First-principles data

According to r2SCAN+U, MnScO3 (P21/c) has a formation energy per atom of -2.95 eV/atom.

At the r2SCAN+rVV10 level, Tl5O4F2 (C2/m) shows a formation energy per atom of -1.06 eV/atom.

According to DFT-r2SCAN, La4BiO4Br (C2/m) has a formation energy per atom of -3.14 eV/atom.

According to DFT-r2SCAN, NaCuCoS2 (P3m1) has a formation energy per atom of -0.69 eV/atom.

According to r2SCAN+rVV10, Tl2Cl3 (R-3) has a formation energy per atom of -1.11 eV/atom.

At the r2SCAN+rVV10 level, Tl2CdSnTe4 (I-42m) shows a formation energy per atom of -0.38 eV/atom.

At the DFT-PBE level, Mn3WO6 (R3) shows a formation energy per atom of -1.68 eV/atom.

According to r2SCAN+rVV10, AcB2Cl (I4/mmm) has a formation energy per atom of -1.25 eV/atom.

According to DFT-r2SCAN, LiVO2 (P63/mmc) has a formation energy per atom of -2.58 eV/atom.

At the r2SCAN+U level, KNiPt3O8 (R-3m) shows a formation energy per atom of -0.95 eV/atom.

According to r2SCAN+U, Co2AsO6 (Pnn2) has a formation energy per atom of -1.15 eV/atom.

At the r2SCAN+D4 level, Pt3O4F4 (C2/m) shows a formation energy per atom of -0.95 eV/atom.

At the r2SCAN+U+rVV10 level, Rb4Co3I12 (R-3m) shows a formation energy per atom of -0.80 eV/atom.

According to r2SCAN+U, lithium orthovanadate (Cmcm) has a formation energy per atom of -2.49 eV/atom.

At the r2SCAN+U level, MnCr2O8 (Pnnm) shows a formation energy per atom of -1.61 eV/atom.

According to DFT-PBE, BaYbY2O5 (Cmcm) has a formation energy per atom of -3.15 eV/atom.